Calculated properties

When a neutral native Ba interstitial in orthorhombic Ba<sub>4</sub>NiO<sub>8</sub>Sb (Cmmm, no. 65) (28-atom cell) is calculated with r2SCAN, the maximum atomic displacement in the host lattice is 0.648 Å.

We ran SevenNet-0 (machine-learned potential) on Pd replacing Li in monoclinic LiO<sub>8</sub>Sb<sub>3</sub> (P2<sub>1</sub>/c, no. 14) (1 in 4) and found that its ΔE<sub>sub</sub> is 4.23 eV.